DFT results

1. Sc5InN6 (space group P2/m): WC calculated VBM–CBM gap 0.45 eV
2. Hf2TiSe6 (space group C2/m, no. 12), -1% strain applied along the [010] axis: r2SCAN+D3(BJ) calculated VBM–CBM gap 0.16 eV
3. TiIrNi2Ge2 (space group P4mm): r2SCAN-L calculated VBM–CBM gap 0.00 eV
4. C6H6Cl6FeO9Ru2 (space group P-1), at 1 GPa: vdW-DF-cx calculated VBM–CBM gap 0.28 eV
5. MgCdHg4S6 (space group Cm, no. 8), +1.6% strain applied along the [100] axis: r2SCAN meta-GGA calculated VBM–CBM gap 0.73 eV
6. hexagonal TaB2, [0001], [11-20] shear strain component = +3.6%: HSE06 hybrid DFT calculated VBM–CBM gap 0.00 eV; vs observed: unstrained TaB2 (P6/mmm): band gap 0 eV (metallic, no gap)
7. Ta2Ir5RuC4 (space group I4/mmm, no. 139): HISS calculated VBM–CBM gap 0.00 eV
8. MnFe3Ni12 (space group P4/mmm, no. 123), +0.5% strain applied along the [110] axis: HSE06 hybrid DFT calculated VBM–CBM gap 0.00 eV
9. La4Y3AlO12 (space group P-1, no. 2), under biaxial strain of +2.4% in the (100) plane, other dimensions fixed: evGW@r2SCAN calculated VBM–CBM gap 7.88 eV
10. Ta5Os (space group P4/mmm, no. 123): WC calculated VBM–CBM gap 0.00 eV
11. V3FeCo4 (space group I4/mmm, no. 139): r2SCAN meta-GGA (remark: doubtful) calculated VBM–CBM gap 0.00 eV
12. HfSb (space group P63/mmc, no. 194): DFT (PBEsol) calculated VBM–CBM gap 0.00 eV
13. Cu4S (space group P-421c, no. 114): HSE06 hybrid DFT calculated VBM–CBM gap 0.00 eV
14. Pb3ZnS4 (space group P-43m, no. 215): HSEsol calculated VBM–CBM gap 0.66 eV
15. C7H5NO5 (space group P-1), +1.5% biaxial strain in the (001) plane, other dimensions held: r2SCAN+D3(BJ)-ATM calculated VBM–CBM gap 2.82 eV
16. CSe2 (space group Pa-3): HSE06 hybrid DFT calculated VBM–CBM gap 3.19 eV